Simulation summary

Co2Si2Zr in I4/mmm, (100) face, t_film = 9.3 Å
functional: r²SCAN
remark: doubtful: it includes the strain energy of another functional's geometry
surface energy σ: 2.8 J/m²

Li5NaP2 in P3m1, (11-20) face, t_film = 10.8 Å
functional: rSCAN
ionization potential (IP): 3.6 eV

epsilon-GaSe, nanosheet, 2-layer slab
functional: PET-MAD-S 1.6+D3(BJ) (machine-learned potential)
cleaving energy: 0.3 J/m²

NbS4Se2W2 in Cm, nanosheet, thickness 1 layer
functional: MACE-MPA-0 (machine-learned potential)
remark: doubtful: it includes the strain energy of another functional's geometry
ΔH_f: -0.8 eV/atom